According to r2SCAN+rVV10, the ligand transfer F* + BBr3 → Br* + BFBr2, which hands Br to a top Al atom (originally bonded to 5 F) on α-AlF₃(01-12), 5c site (surface unit cell of 1.92 nm²) has a zero-point vibrational energy correction to the barrier from the adsorbed state of -0.01 eV, a zero-point correction to the apparent activation barrier, measured from the separated reactants of 0.03 eV and a ZPE contribution to the adsorption energy of the unreacted adsorbed state of 0.04 eV.